Simulation summary

According to rev-vdW-DF2, the reaction IrO(Cp)* → Ir(Cp)* + O* on Ir(111) (remark: the barrier may be far too high, as the path may not begin at the reactant's lowest pose) has a d(Ir–O) at the transition state for the bond being cleaved of 2.45 Å, a magnitude of the TS imaginary frequency with the slab atoms held fixed of 262 cm^-1, a q_ads(TS), net Bader charge of -0.30 e and a ΔZPE‡ (forward) of 0.01 eV.